Calculations on Na3Fr2Br4Cl (C2/m, #12) with r2SCAN meta-GGA yield a static k value of 6.1.